Computed values

[r2SCAN-D4/SMD//B3LYP-D4] peroxyacetic acid oxidation of the Ge-Ge bond in Ge(GeH₃)(SiH₃)(OH)-GeH₃, a cluster model of SiGe, in water, 3 further explicit waters, etchant at 1 mol/L, one-step oxidation (remark: this method missed its lab check; another saddle is lower in this method; ωB97M-V's barriers for Ge and SiGe are far above those from measured etch rates): decadic logarithm of the Eyring–Polanyi rate per bond in s⁻¹ at 25 °C with etchant at 1 mol dm⁻³ = -1.1
[RPBE//rev-vdW-DF2] H₂O* → OH* + H* on Ru(0001) at a DMPD precoverage of 1.3 nm⁻², 1.59 nm² cell, dmpd: 2,4-dimethylpentadienyl (remark: the clean surface's cell may differ in width): E_TS(covered) − E_TS(clean), both relative to the gas phase = -0.05 eV
[RPBE at r2SCAN's lattice] rhombohedral AlLaO₃ (R3̄c, no. 167), N on the O site paired with a vacant La site, charge +1, C1 symmetry, local vibrational mode: the 2nd highest of 2 found about its light atoms, an asymmetric O-N-O stretch (remark: its lab check passed, but had no case like this): mode frequency (harmonic) = 846 cm⁻¹
[DFT-r2SCAN] Si(110), with one H on each top Si atom, then modified (added HCl: 0.8 per nm²), recoil ejection of SiH2 from the surface, kick along the outward normal to the group SiH2 as a whole, which has 2 Si-Si bonds to the surface and whose Si lies 1.36 Å below the highest atom, 1.25 nm² cell at 0 K: mean length of its Si-Si bonds to the surface before the kick = 2.37 Å, pre-kick mean Si-H bond length in the group = 1.49 Å, Q_Bader(group) before recoil = 0.11 e
[DFT-HSE06] Ge, In–vacancy pair, at the measured lattice, charge -2, spin 1/2, about C2h symmetry, nucleus: Ge with 4 Ge at 2.44 to 2.46 Å, 2.46 Å from the atom with the most spin, mean of 4 alike (remark: probably depends on the cell's size; sensitive to the k-mesh; rough, as it's sensitive to the k-mesh; the isotropic part lacks core polarization): ⁷³Ge hyperfine principal value A_1 (ordered by increasing magnitude) = 0.09 MHz, ⁷³Ge hyperfine principal value A_2 (ordered by magnitude) = -0.15 MHz, largest-magnitude principal value of the ⁷³Ge hyperfine tensor = -4.35 MHz
[r2SCAN+rVV10 on rev-vdW-DF2 geometries] bare Rh(111) substrate, ordered monolayer of the thiol C11H24OS (R-SH → RS* + ½ H2, R = 11-hydroxyundecyl), 5.36 molecules per nm², 1 per cell (remark: not checked against measurements): per-molecule reaction energy ΔE_r (from the uncoated surface and gaseous reactant, ΔE_r < 0 favorable) = -2.90 eV, substrate work function before coating = 5.25 eV
[DFT-PBEsol] amorphous InGaZnO4 with 6.9 OH per nm², band of the bend of OH bonded to Ga and In (mixed with the W-F stretch of F bonded to W; the 4th highest in wavenumber of 4 such; one mode per cell) at the reacting site after the step O-H* + O-WF5* → (O)2WF4* + HF (earlier: WF6 binds at O-H and loses F as HF), 1.2 nm² cell (remark: not checked against measurements; one small patch, and a learned potential made the glass; the product may have lower forms): integrated IR absorption intensity per cell, polarised along the surface normal = 5.1 km/mol
[CCSD(T)//ωB97X-D3(BJ)] abstraction reaction SiCl(CH₃)₃ + CH₃ → Si(CH₃)₃ + CH₃Cl in the gas phase (remark: the same calculation in ωB97M-V missed its lab check on activation energies): ΔH‡(298 K) relative to separated reactants on the doublet surface = 167.9 kJ/mol
[HISS] F on N's site with added H near the interface of Al2O3 on GaN(0001), 0.4 Å into the GaN from interface 1, the Ga face, (0001), of GaN against Al2O3 (remark: one site in one model; includes a wider rearrangement of the stack; not checked against measurements): E_b(H) at constant q = 0 (vs. free H atom, E_b > 0 means bound) = 1.19 eV, E_b(H) at constant q = -1 (vs. free H atom, E_b > 0 means bound) = 2.48 eV, binding energy with respect to free atomic hydrogen for a Fermi level at the GaN conduction-band edge (positive means favourable) = 1.95 eV
[optB88-vdW//rev-vdW-DF2] SiH₃SiH₂SiH₂ on CH₃O-covered, Si-terminated NbSi₂(101̄2) (CH₃O coverage 7.8 nm⁻²), 1.53 nm² cell (remark: the same calculation in rev-vdW-DF2 missed its lab check on clean surfaces; the surface itself rearranges; the layer rearranges into a higher form than its reference, and a lower one may exist): formation energy referenced to gas-phase SiH₄ and H₂ = 0.34 eV
[ωB97M-V//ωB97X-D3(BJ)] gas-phase dissociation Ni(CO)3(PMe3)⁻ (in loosely held pieces) → Ni(CO)2(PMe3)⁻ + CO (remark: not checked against measurements; the double hybrid and the other functionals disagree; the ion is at best metastable; a dipole-bound anion wouldn't show in this basis): dissociation energy (T = 0 K) = 0.73 eV
[optB88-vdW//rev-vdW-DF2] reaction Zr(CH3O)(MeCp)2(CH3)* → Zr(MeCp)2(CH3)* + CH3O* on Al-terminated D023-ZrAl3(110) (remark: the same calculation in rev-vdW-DF2 missed its lab check; the barrier may be too low, as DFT didn't follow the whole path): activation barrier relative to the adsorbed reactant = 0.95 eV, transition-state level on the energy profile, with the gas-phase reactant as zero = -0.52 eV
[DFT-r2SCAN] zinc substituting for hafnium near the interface of amorphous HfO₂ on amorphous InGaZnO₄, 0.5 Å into the amorphous HfO2 from interface 2, at a site bonded to 8 O (remark: one site in one model; a metastable level in HSE06; the glass itself may hold the carrier; involves a charge at which the stack's own anions bond to each other; not converged with the cell's size; the same calculation in HSE06 missed its lab check): E_t − E_v (0/-1), a-InGaZnO₄ = 0.80 eV
[DFT-r2SCAN] amorphous Ga-Zn oxide (Ga:Zn = 2:1), O atom (bonded to 2 Ga and 1 Zn; 2.85 Å from the defect) at an O vacancy holding one H (charge +1; as H on metal; the missing O was bonded to 3 Ga; nearest metals Ga at 1.8 Å, Ga at 1.9 Å, Ga at 2.8 Å, Ga at 3.5 Å and Ga at 3.7 Å) (remark: not checked against measurements; a learned potential made the glass; includes a lasting rearrangement of the glass; without the cell's charged background, about 0.2 eV higher per unit of positive charge; with the core hole its sign may differ): O 1s XPS binding energy shift (initial-state approximation) referenced to the mean of all O sites in the defect-free film = 0.30 eV, ΔE_B(O 1s, initial state) with respect to the same site in the defect-free cell = 0.09 eV
[r2SCAN on HSE06 geometries] MgO (Fm-3m), Ga on Mg's site next to Sc on Mg's site, charge -1, spin 1/2, about C2v symmetry, nucleus: Sc with 6 O at 2.15 to 2.32 Å, part of the defect and with the most spin: Voronoi atomic spin population ρ = 0.653 electrons
[DFT (LDA)] an α-In2Se3-type monolayer of Ga2Se2Te (Se-Ga-Te-Ga-Se from the bottom), in a form with sixfold metals and the middle anion off-centre, on the polar form's lattice (remark: not checked against measurements; rough, as the gap is nearly or fully closed; the gap closes away from the polar form, so it's sensitive to the k-mesh; the polar form is unstable): total-energy difference E − E(polar) = -1.02 meV per 5-atom cell
[DD-RSH-CAM] AlSb, C interstitial (remark: a lower state may be missing; a charge may not be stable; unreliable, as a larger cell changes the relaxation energy greatly; this method missed its lab check on levels): relaxation energy E_rel (hole capture, initial charge -1) = 0.38 eV
[DFT-HSE06] monoclinic HfO₂, Os on the Hf site, charge +2, spin 1, about C1 symmetry, nucleus: Os with 7 O at 1.88 to 2.09 Å, part of the defect and with the most spin (remark: transition-metal guests' couplings missed their lab check; the orbital term is left out, and may be large; the isotropic part lacks core polarization; in a test radical the isotropic part was over 25% off the all-electron value): Os-189 anisotropic HFCC b (A∥ = a + 2b) = 23.7 MHz
[r2SCAN ΔSCF on r2SCAN+rVV10 geometries] clean m-ZrO₂(1̄11), N atom (in C12H29N3Ta; bonded to C and Ta, and to Zr of the surface) of reacted Ta(NtBu)(NEt2)3 (split into C12H29N3Ta (on O and Zr) and C4H10N (on Zr)), coverage 0.56 per nm² (remark: its lab check passed, but had no case like this; other products may be lower): binding energy E_b of the nitrogen 1s level with respect to the vacuum level of the surface without adsorbates (calibrated to one measured line) = 402.15 eV
[r2SCAN ΔSCF on HSE06 geometries] a-Al₂O₃/a-InGa₃Zn₂O₈ stack, Zn atom (bonded to 5 O at 2.00 to 2.27 Å; bonded to the added O; 5.8 Å into the amorphous InGa3Zn2O8 from the interface) at interstitial O (charge 0; 6.4 Å into the amorphous InGa3Zn2O8 from the interface) in a stack (remark: atoms' shifts narrowly missed their lab check; one small model of the interface; includes a wider rearrangement of the stack; atoms move off their sites): ΔE_B(Zn 2p) referenced to the average line position inside the a-InGa₃Zn₂O₈ layer without the defect = 0.21 eV
[rev-vdW-DF2] reaction NiCp2* → Ni(Cp)* + (Cp)* on Al-terminated Ni2Al3(10-11) (remark: this method puts whole depositions too far uphill): reaction energy for separately adsorbed reactants and products = -3.15 eV
[PBEsol ΔSCF on r2SCAN+rVV10 geometries] hydroxylated α-Al2O3(0001), with 15.3 bridging OH per nm², O atom (in C4H10O2Si; bonded to C and Si; accepting an H bond from O; one of 2 alike) of the adsorbed product of the step O-H* + O-Si(OEt)3* → (O)2Si(OEt)2* + EtOH (earlier: Si(OEt)4 binds at O-H and loses OEt as EtOH), coverage 0.73 per nm² (remark: its lab check passed, but had no case like this; the product may have lower forms): binding energy E_b of the oxygen 1s level with respect to the vacuum level of the surface without adsorbates (calibrated to one measured line) = 536.73 eV, oxygen 1s core-electron binding energy shift (ΔCEBE) from the same level in the substrate = 2.39 eV
[r2SCAN on HSE06 geometries] wurtzite AlN (P63mc), Be on Al's site next to C on N's site, charge +1, spin 1/2, about Cs symmetry, nucleus: Al with 4 N at 1.88 to 1.90 Å, 4.93 Å from the atom with the most spin, mean of 2 alike (remark: this charge is never the stable one; the isotropic part lacks core polarization): ²⁷Al isotropic hyperfine coupling constant = 8.30 MHz, ²⁷Al dipolar hyperfine coupling b (A_∥ = a_iso + 2b) = 1.18 MHz
[DFT-r2SCAN] amorphous Ga2O3, Ga atom (bonded to 4 O at 1.83 to 1.88 Å) (the higher in coupling of 2 such), defect-free, quenched sample 6 (remark: such values missed their lab check; a learned potential made the glass): ⁷¹Ga quadrupolar coupling constant C_Q = 10.4 MHz, asymmetry parameter of the nuclear quadrupole interaction = 0.50